Computed values

We ran ωB97X-D3(BJ) on the reaction of BBr2F with HF to form BBrF2 and HBr in the gas phase and found that its reacting B-Br bond length in reactant 1 is 1.90 Å, its Mayer bond index for the B-Br bond that reacts in the first reactant is 1.34, its q_Hirshfeld(B) in the first reactant is 0.20 e, its d(H–F) of the reacting bond in the second reactant is 0.93 Å and its H-F Mayer BO (reacting bond, reactant 2) is 0.97.